DFT results

BN in F-43m, cubic, C<sub>N</sub>-V<sub>N</sub>, charge -1, spin 1/2, about Cs symmetry, nucleus: B with 4 N at 1.55 to 1.57 Å, 4.5 Å from the atom with the most spin
functional: DD-PBE0 on HSE06 geometries
¹¹B isotropic HFCC: 7.55 MHz
b(¹¹B) (A∥ = a + 2b): 0.85 MHz
C<sub>Q</sub>(¹¹B): -0.24 MHz
net spin within the atom's Voronoi cell: 0.006 electrons